Experiment gives NiSi (Pnma) a work function of 4.82 eV. We ran PBEsol on the (001) surface of B20 NiSi (space group P213) (4.5 Å film) and found that its workfunction is 4.82 eV.

We ran rev-vdW-DF2 on a two-dimensional crystal of 1T-CoTe2 (3 layers thick) and found that its workfunction is 5.09 eV.

We ran revPBE on a (0001) film of Ti (about 14 Å thick, with Ag for the outermost Ti) and found that its workfunction is 3.58 eV.

When the (11-20) surface of MoSiC2 (space group P3m1) (4.7 Å film) is calculated with r²SCAN, the workfunction is 4.61 eV.